compound, symmetry, case, functional, result
In2Au2Sn, P21/m, -, LDA, DOS within ~0.2 eV of EF 0.336 states/eV per atom
V3B3C, Cmcm, "(001) surface, 7.4 Å film", HSEsol, DOS within ~0.2 eV of EF 0.338 states/eV per atom
orthorhombic Hf2Zn3, No. 63, "(001)-oriented surface, 6.3 Å thick", HSE, DOS within ~0.2 eV of EF 0.748 states/eV per atom
cubic VWMoRu, No. 216, -, LDA, DOS within ~0.2 eV of EF 0.988 states/eV per atom; Fermi velocity averaged over the Fermi surface 3.418 10⁵ m/s
monoclinic Sc6SeS5, No. 12, "(010)-oriented surface, 5.5 Å thick", GGA-PBEsol, DOS within ~0.2 eV of EF 0.637 states/eV per atom
tetragonal Ag3Cu2, No. 129, "(101)-oriented surface, 11.2 Å thick", GGA-PBEsol, DOS within ~0.2 eV of EF 0.287 states/eV per atom
Ta3In, -, "(110) thin film, about 7 Å thick, with lead in place of the outermost indium", r²SCAN, DOS within ~0.2 eV of EF 0.827 states/eV per atom
tetragonal CaNiSiGe2, No. 107, "(100)-oriented surface, 8.4 Å thick", r²SCAN, DOS within ~0.2 eV of EF 0.426 states/eV per atom
TaRu, -, "(010) thin film, about 10 Å thick, with cobalt in place of the outermost ruthenium", GGA-PBEsol, DOS within ~0.2 eV of EF 1.106 states/eV per atom; spin polarization near EF 1.01 %; largest single-site spin moment (m_max) 0.732 μB
tetragonal CoPtNi2Al4, No. 99, -, HSE, DOS within ~0.2 eV of EF 0.277 states/eV per atom; spin polarization near EF -5.00 %; largest single-site spin moment (m_max) 1.375 μB
rhombohedral Sc2InSe, No. 166, -, r²SCAN, DOS within ~0.2 eV of EF 0.531 states/eV per atom; Fermi velocity averaged over the Fermi surface 4.054 10⁵ m/s
Zr2NiZn3, -, "(10-10) thin film, ≈9-Å-thick layer, indices in the ordered crystal's lattice basis", BEEF-vdW, DOS within ~0.2 eV of EF 0.835 states/eV per atom; spin polarization near EF 5.83 %; largest single-site spin moment (m_max) 0.444 μB